First-principles data

| Compound | Space group | Functional | D_calc [g/cc] | Energy relative to competing phases [meV/atom] | Total density of states (TDOS) at EF [per eV per atom] |
|---|---|---|---|---|---|
| NdGeH | Cmcm | r2SCAN meta-GGA | 6.97 | -81 | 0.16 |